Simulation summary

Formula; Symmetry; Theory; Result
Cs2NaLi3As2; Pm, no. 6; r2SCAN+rVV10; "average QTAIM atomic volume of Cs 43.4 Å3; average QTAIM atomic volume of Na 10.6 Å3; average QTAIM atomic volume of Li 4.3 Å3; average QTAIM atomic volume of As 57.1 Å3"
SrCaPt2Zn; Imm2, no. 44; DFT-r2SCAN; density of states at the Fermi energy including spin-orbit interaction 0.41 per eV per atom